Simulation summary

When the recoil ejection of Hf from the surface of clean amorphous HfO₂ surface (Hf bonded to 5 O atoms of the slab and 1.85 Å lower than the highest atom, initial velocity along the outward normal, 1.19 nm² supercell, T = 0 K) is calculated with DFT-r2SCAN (remark: a learned potential made the glass), the mean length of its Hf-O bonds to the surface (before the kick) is 2.06 Å, the Bader charge of the kicked Hf (before the kick) is 2.57 e and the mean Bader charge of the O bonded to it (before the kick) is -1.31 e.